DFT results

Q: What does PBEsol give for SrTiO3 (perovskite, 8 f.u.) with 1 Mg-for-Ti and 2 Nb-for-Ti substitutions (lowest-energy configuration found, zero stress, space group P1, pseudocubic axes a ≤ b ≤ c, single-domain response at 0 K and constant strain) (remark: the same calculation in r2SCAN+rVV10 missed its lab check; seems to include a switch that may be irreversible; the cell is polar, so this may be a frozen ferroelectric's response; its symmetry isn't settled; omits the quantum motion that keeps real SrTiO3 non-polar)?
A: The εr along a between E = −1 and +1 MV/cm is 187, the field-induced polarization along a at 1 MV/cm (stiffer sense) is 11.69 μC/cm2, the ESD at 1 MV/cm along a (stiffer bias polarity) is 4.24 J/cm³, the P(1 MV/cm) − P(0) along a in the softer sense is 21.18 μC/cm2 and the energy-storage density W at E = 1 MV/cm (E ∥ a, softer sense) is 3.78 J/cm³.

Task: estimate the PBEsol result for rutile TiO2 with 2 Ti replaced by Al and 1 oxygen vacancy in a supercell of 16 formula units (lowest-energy configuration found, (001) film under 0% biaxial strain, space group Cm, ideal rutile axes with a ≤ b, single domain at 0 K and constant strain) (remark: the same calculation in r2SCAN+rVV10 missed its lab check; functionals disagree on whether it's polar; seems to include a switch that may be irreversible; the cell is polar, so this may be a frozen ferroelectric's response; undoped rutile TiO2 comes out much too soft).
Answer: effective out-of-plane k value over ±1 MV/cm 271, change in out-of-plane polarization from 0 to 1 MV/cm, for the stiffer sign of the field 11.88 μC/cm2 and electrostatic energy density stored at 1 MV/cm in the dielectrically stiffer direction along the film normal 4.97 J/cm³

Q: What does LDA give for rutile TiO2 with 4 In for Ti and 2 O vacancies in 8 formula units (lowest arrangement found, stress-free, space group Imma, the ideal rutile cell's axes a ≤ b, single domain at 0 K and fixed strain) (remark: the same calculation in r2SCAN+rVV10 missed its lab check; the rutile cell is probably only metastable; undoped rutile TiO2 comes out much too soft)?
A: The differential permittivity along c averaged over fields from −1 to +1 MV/cm is 24.2, the electric-field-induced polarisation in the c direction at 1 MV/cm is 2.06 μC/cm2 and the stored energy density at 1 MV/cm along the c axis is 1.02 J/cm³.

Q: What does r2SCAN+rVV10 with PBEsol's Born charges and ε∞ give for the 24-formula-unit anatase TiO2 cell containing 2 In_Ti and 1 oxygen vacancy (V_O) (lowest arrangement found, stress-free, space group Pmm2, the ideal anatase cell's axes a ≤ b, single domain at 0 K and fixed strain) (remark: this method missed its lab check)?
A: The εr along a between E = −1 and +1 MV/cm is 64.6, the induced polarization along the a axis at E = 1 MV/cm is 5.63 μC/cm2 and the stored energy density ∫E dP from 0 to 1 MV/cm along a is 2.61 J/cm³.